When aqueous [Cu(C3H2O4)(H2O)2]⁻ (T-shaped, singlet, ligand bound by 1 carboxyl O; ligand, in any protonation state: malonate) is calculated with ωB97M-V/SMD//B3LYP-D4 with no outer waters, the intrinsic atomic orbital charge on Cu is 0.71 e, the intrinsic atomic orbital charge on the malonate ligand is -1.76 e, the mean intrinsic atomic orbital charge per water ligand is 0.02 e and the intrinsic atomic orbital charge on the most positive H is 0.441 e. We ran PBE0-D3(BJ)//ωB97X-D3(BJ) on the product complex of the gas-phase protolysis IrCp(CO)2 + CH3OH → Ir(CH3O)(CO)2 + CpH (singlet) (remark: not checked against measurements) and found that its enthalpy at 298 K relative to the separated reactants is 58.6 kJ/mol. We ran rev-vdW-DF2 on CH$_{3}$N(C)CHCNC on the (0001) surface of cobalt (remark: this method missed its lab check) and found that its formation energy (against CH4(g), NH3(g) and H2(g)) is 7.03 eV. We ran r²SCAN+rVV10 on CF$_{4}$ on the clean rutile SnO$_{2}$(110) surface (associative (non-dissociative) adsorption at 0.78 nm⁻²) and found that its shortest nonbonded distance from adsorbate F to surface Sn is 2.74 Å and its largest change in C-F bond length on adsorption is 0.025 Å. When Ni on Al's site in wurtzite AlN [P63mc] (in its lowest form at each charge) is calculated with DD-r²SCAN (remark: not checked against measurements), the relaxation volume (charge -1, Fermi level at the valence band top) is 4.0 Å³, the relaxation volume (charge -1, Fermi level at the conduction band bottom) is -3.0 Å³, the slope of the formation energy with tensile biaxial strain in the (001) plane (charge -1, Fermi level at the valence band top) is -205 meV/%, the slope of the formation energy with tensile strain under uniaxial stress along [100] (charge -1, Fermi level at the valence band top, minimum over orientations) is -79 meV/% and the slope of the formation energy with tensile strain under uniaxial stress along [100] (charge -1, Fermi level at the valence band top, maximum over orientations) is -61 meV/%. When subsurface interstitial O under the Si-terminated NiSi2(111) surface (2.0 O atoms/nm², most stable site up to 2.58 Å deep) is calculated with RPBE on rescaled rev-vdW-DF2 geometries (remark: the same calculation in rev-vdW-DF2 missed its lab check on pure metals), the absorption energy (O taken from gaseous H2O minus H2, negative if exothermic) is 1.26 eV and the energy relative to O on the surface is 0.95 eV. We ran RPBE ΔSCF on r²SCAN+rVV10 geometries on a C atom (in C4F6; bonded to F and 2 C; one of 2 alike) of reacted octafluorocyclobutane (split into C4F6 (on Ta) and 2 × F (on Ta)) on bare cubic TaN(100), distorted (coverage 0.65 per nm²) (remark: its lab check passed, but had no case like this; the thin slab distorts; the surface is metastable, as it has a lower form; the slab is probably too thin, so it may be 0.4 eV off; other products may be lower) and found that its core-level C 1s binding energy (from the Fermi level, calibrated to one measured line) is 287.65 eV. We ran TASK on a near-interface H_i at the Al$_{0.25}$Ga$_{0.75}$N(0001)/Al$_{2}$O$_{3}$ interface (4.6 Å into the Al0.25Ga0.75N from interface 1, the Ga face, (0001), of Al0.25Ga0.75N against Al2O3, bonded to 1 N at charge +1, bonded to 1 Al + 2 Ga at charge -1) (remark: one site in one model; shallow levels aren't counted; its depth differs with its charge) and found that its stable charge with the Fermi level at the VBM of Al0.25Ga0.75N is 1 e and its stable charge with the Fermi level at the CBM of Al0.25Ga0.75N is -1 e. When a Ga atom (bonded to 4 O; 2.38 Å from the defect) at interstitial H (charge -1; as a hydroxyl; nearest metals Ga at 2.4 Å, In at 2.4 Å, In at 2.7 Å, Ga at 2.9 Å and In at 2.9 Å) in a-InGaZnO (In:Ga:Zn = 5:1:3) is calculated with r2SCAN (remark: such values missed their lab check; a learned potential made the glass; the structure isn't a minimum in HSE06; metals trap two of the electrons, and in HSE06 such forms are almost never as stable as charge +1; includes a lasting rearrangement of the glass), the quadrupole coupling C_Q of ⁷¹Ga is 16.9 MHz and the field-gradient asymmetry η is 0.74. We ran rev-vdW-DF2 on the reaction SiClF3* → SiClF2* + F* on Si-terminated C54-TiSi2(111) (remark: not checked against measurements) and found that its reaction energy (each species adsorbed separately) is -0.21 eV. We ran optB88-vdW//rev-vdW-DF2 on CHC on Mo(110) with 14.3 preadsorbed O atoms per nm² (slab cell with a surface area of 1.12 nm²) (remark: the same calculation in rev-vdW-DF2 missed its lab check on clean surfaces; the surface itself rearranges; the layer rearranges into a higher form than its reference, and a lower one may exist; the search may have missed a lower arrangement of the layer) and found that its formation energy (against CH4(g) and H2(g)) is 5.25 eV and its change in adsorption energy from the clean surface (positive if weaker) is 4.14 eV. We ran HSE06 (partly with r²SCAN force constants) + T-matrix and Boltzmann transport on $\mathrm{F_{Si}}$ in Si-I (charge state +1, off-center F, free-carrier scattering neglected, defect concentration 1×10²⁰ cm⁻³, 300 K, RTA) (remark: the same calculation in r2SCAN missed its lab check on dopants that give free carriers; from a small supercell, whose images affect the defect strongly; rough, as an atom is too loosely held to be harmonic; rough, as it relaxed to another structure than r2SCAN's; that move may be an artifact of one k-point; rough, as its distortion may be an artifact of one k-point) and found that its phonon frequency (below which 50% of the heat is carried) is 4.5 THz and its phonon mean free path (below which 50% of the heat is carried) is 23 nm. We ran rev-vdW-DF2//r²SCAN+rVV10 on the reaction O-H* + (O)2Hf(C5H5)(NMe2)* → (O)3Hf(C5H5)* + HNMe2 (later ligand exchange; following O-H* + HfCp(NMe2)3 → O-Hf(C5H5)(NMe2)2* + HNMe2 and then O-H* + O-Hf(C5H5)(NMe2)2* → (O)2Hf(C5H5)(NMe2)* + HNMe2; the grafted Hf is bonded to two O of the surface) on amorphous SiO$_{2}$ with a surface OH concentration of 4.1 per nm² (in-plane supercell area 1.45 nm²) (remark: not checked against measurements; may be largely strain; one patch of a glass that a learned potential made) and found that its reaction energy (to the separated products) is 0.30 eV, its reaction energy (to the adsorbed products, before desorption) is -0.88 eV and its desorption energy of the gaseous product is 1.18 eV. When SiC (polytype 4H, P63mc) with 7.6×10²⁰ cm⁻³ of Sn impurities at 1.56% occupancy of the C sublattice (neutral dopant in a periodic supercell, hexagonal site with 4 Si neighbors, undoped r2SCAN lattice parameters, 3m site symmetry, without SOC) is calculated with r2SCAN (remark: not checked against measurements; another form is close in energy, and other methods may prefer it), the calculated mean energy of the Sn p level in the gap (above the valence band edge) is 0.79 eV, the calculated bottom of the Sn p level in the gap (above the valence band edge) is 0.56 eV, the calculated top of the Sn p level in the gap (above the valence band edge) is 1.10 eV, the filling of the Sn p level in the gap is 100 % and the share on Sn of the Sn p level in the gap is 33 %. When the gas-phase reaction Ru(PF3)5 → Ru(PF3)4 + PF3 is calculated with ωB97M(2)//PBE0-D3(BJ) (remark: this method missed its lab check), the bond dissociation enthalpy at 298 K is 190.5 kJ/mol. We ran RPBE at r²SCAN's lattice on $\mathrm{C_{O}}$ in monoclinic ZrO$_{2}$ (charge -2, at a 4-fold site of O, C1 symmetry, local vibrational mode: the only one) (remark: its lab check passed, but had no case like this; may lie within the host's longitudinal optical band) and found that its harmonic wavenumber is 820 cm-1. We ran LAK on r²SCAN geometries on an O atom (bonded to 1 Ga and 3 Zn; 3.92 Å from the defect) at interstitial H (charge -1; as H on metal; nearest metals Zn at 1.7 Å, Zn at 1.8 Å, Ga at 3.0 Å, Ga at 3.0 Å and Zn at 3.2 Å) in amorphous InGaZnO4 (remark: such values missed their lab check; a learned potential made the glass; usually not the lowest form at this charge) and found that its quadrupole coupling C_Q of ¹⁷O is 2.90 MHz. We ran ωB97M-V/SMD//B3LYP-D4 on the aqueous oxidation of the Si-Si bond of SiH2(SiH3)-SiH3 (a cluster model of silicon) by H2O2 with HF (3 further explicit waters, etchant at 1 mol/L, its parts already together, one-step oxidation) (remark: this method missed its lab check) and found that its gas-phase electronic part of the Gibbs energy barrier at 25 °C is 98.5 kJ/mol, its continuum solvation part of the Gibbs energy barrier at 25 °C is -12.3 kJ/mol, its zero-point part of the Gibbs energy barrier at 25 °C is -3.8 kJ/mol, its thermal enthalpy part of the Gibbs energy barrier at 25 °C is 1.9 kJ/mol and its entropic (-TΔS) part of the Gibbs energy barrier at 25 °C is 45.5 kJ/mol. When F⁻ attack on a Si(OH)$_{3}$-OSiH$_{3}$ cluster representing SiO$_{2}$ with Si–O bond rupture in aqueous medium (no further explicit waters, etchant at 1 mol/L, associative path) is calculated with ωB97M-V/C-PCM//B3LYP-D4 (remark: this method missed its lab check; with so few waters the separated reactants lie too high, so the etchant seems too reactive), the Gibbs energy barrier at 25 °C (largest rise from the reactants or any minimum reached first) is 40.7 kJ/mol and the log10 of the Eyring rate per bond in s⁻¹ (25 °C, 1 mol/L of etchant) is 5.7. When Ni_Pd in Pd(100) (site depth 1.9 Å) is calculated with RPBE on rescaled rev-vdW-DF2 geometries (remark: the same calculation in rev-vdW-DF2 missed its lab check on pure metals; reference state: magnetic, but relaxed without spin), the segregation energy (from the like site 3.9 Å deep, negative if this site is favored) is 0.05 eV. When an O atom (neighbours In at 2.06 Å (which has 5 O), In at 2.10 Å (5 O), In at 2.18 Å (5 O)) in a-InZnO (In:Zn = 5:1) (quenched structure 2, no defects) is calculated with r2SCAN (remark: not checked against measurements; a learned potential made the glass), the initial-state O 1s binding-energy shift (relative to its element's mean in the defect-free film) is -0.19 eV. We ran r²SCAN+rVV10 on a surface Ru atom (bonded to 2 H and 9 Ru, and to O of the adsorbate; level with the adsorbate-free surface's top heavy atom) beside reacted AlMe2(OiPr) (split into C4H10AlO (on Ru) and CH4 (with H from the slab, with no bond to the surface)) on 1 ML H(fcc)/Ru(0001) (surface coverage 0.99 nm⁻²) (remark: other products may be lower) and found that its shortest bond length Ru-H is 1.96 Å, its longest bond length Ru-H is 1.97 Å, its shortest bond length Ru-Ru is 2.65 Å, its longest bond length Ru-Ru is 2.73 Å and its bond length Ru-O (to the adsorbate) is 2.31 Å. When the reaction RhF(NH$_{2}$)(g) + e⁻ → RhF(g) + NH$_{2}$⁺(g) + 2e⁻ is calculated with CCSD(T)//ωB97X-D3(BJ) (remark: not checked against measurements; a ground state's spin is unsure), the thermochemical threshold energy at 0 K is 13.99 eV. We ran rev-vdW-DF2//r²SCAN+rVV10 on the reaction Zn* + 2 F* + CO(g) → Zn vacancy + ZnF2(CO)(g) at a top Zn atom (originally bonded to 5 F) on (110) ZnF$_{2}$ surface (1.65 nm² slab cell) (remark: not checked against measurements) and found that its overall reaction energy per atom removed is 2.91 eV. We ran CCSD(T)//ωB97X-D3(BJ) on gaseous Ir(NMe2) (name: (dimethylamido)iridium) (remark: not checked against measurements) and found that its vertical ionization energy is 7.54 eV, its adiabatic electron affinity is 1.03 eV and its anion vertical detachment energy is 1.17 eV. We ran harmonic transition-state theory on RPBE//rev-vdW-DF2 on the elementary step SiCl$_{2}$CH$_{3}$* → CH$_{3}$* + SiCl$_{2}$* over the Si termination of hexagonal MoSi$_{2}$(10$\bar{1}$1) and found that its log10 of the forward rate constant in s⁻¹ (200 °C) is 2.2, its log10 of the forward rate constant in s⁻¹ (300 °C) is 3.9, its log10 of the forward rate constant in s⁻¹ (400 °C) is 5.2 and its log10 of the backward rate constant in s⁻¹ (300 °C, per site at unit coverages) is 2.4. We ran PBE0-D3(BJ)//ωB97X-D3(BJ) on the bimolecular gas-phase exchange Rh(CH2CHCH2)3 + AlCl3 → Rh(CH2CHCH2)2Cl + Al(CH2CHCH2)Cl2 (remark: not checked against measurements) and found that its reaction enthalpy at 298 K is 88.4 kJ/mol. We ran rev-vdW-DF2//r²SCAN+rVV10 on the reaction Si-H* + TiCl4 → Si-TiCl3* + HCl (ligand exchange on a hydrogen-ended surface) on Si0.5Ge0.5(100)-(2×1), with one H on each dimer atom (1.22 nm² cell) (remark: not checked against measurements; one random arrangement of the alloy) and found that its adsorption energy before reaction (negative if bound) is -0.34 eV, its reaction energy (from the separated reactants to the separated products) is 1.03 eV, its reaction energy (from the separated reactants to the adsorbed products, before desorption) is 0.88 eV and its desorption energy of the gaseous product is 0.15 eV. When antipolar orthorhombic (Pbca) Hf0.5Zr0.5O2 with Mg on 6.25% of the cation sites and compensating vacancies on 3.12% of the O sites (stress-free, one quasi-random Hf15Zr15Mg2O62 cell) is calculated with r2SCAN (remark: not checked against measurements), the shortest edge of the pseudocubic cell is 5.029 Å, the middle edge of the pseudocubic cell is 5.104 Å and the longest edge of the pseudocubic cell is 5.211 Å. When the reaction cyclo[C(CH2CH3)CH2CH2CH2CH]* → cyclo[C(CH2CH3)CH2CH2CHCH]* + H* on Ru/Si-terminated CsCl-type RuSi(110) is calculated with r²SCAN+rVV10//rev-vdW-DF2 (remark: the same calculation in rev-vdW-DF2 missed its lab check), the activation barrier from the adsorbed reactant is 0.89 eV and the energy of the transition state relative to the gas-phase reactant is -0.14 eV. We ran r²SCAN+rVV10 on one adsorbed Zr atom on the bare (100) surface of TiN (remark: the program warned about an electronic state) and found that its distance to the nearest N atom (at its lowest site) is 2.02 Å, its height above the clean surface's outermost atom (at its lowest site) is 2.00 Å, its Bader charge (at its lowest site) is 0.41 e and its magnitude of its Hirshfeld spin moment (at its lowest site) is 0.91 μB. When crystalline InGaZnO$_{4}$ (R3m) containing 7.7×10²⁰ cm⁻³ of substitutional Mg on 6.25% of the Zn positions (ordered uncharged dopants in a crystal with separate gallium and zinc layers, r2SCAN-optimized lattice of the undoped material, spin-orbit effects ignored) is calculated with r2SCAN (remark: the same calculation in HSE06 missed its lab check), the calculated change in the band gap on doping (between the host-like band edges) is 0.057 eV.